Simulation summary

compound, system, method, remark, result
amorphous In-Zn oxide (In:Zn = 1:3), "Zn atom (bonded to 4 O; 2.83 Å from the defect) at interstitial H (charge -1; as a hydroxyl; nearest metals In at 2.4 Å, In at 2.5 Å, Zn at 2.6 Å, Zn at 2.8 Å and In at 3.0 Å)", HSE06 on r2SCAN geometries, "such values missed their lab check; a learned potential made the glass; it may ionize in a larger cell; metals trap two of the electrons, and in HSE06 such forms are almost never as stable as charge +1", ⁶⁷Zn NMR quadrupolar coupling parameter C_Q 28.9 MHz
Zr-doped wurtzite Al0.75Sc0.25N with Zr on 6.25% of cation sites and charge-compensating vacancies on 2.08% of cation sites, "Al32Sc12Zr3N48 SQS (one configuration), (0001) film strained biaxially by +2%, homogeneous +P to -P or reverse switching through the layered hexagonal structure", HSE06 on r2SCAN+rVV10 geometries, not checked against measurements, activation barrier for ferroelectric switching 101.7 meV per formula unit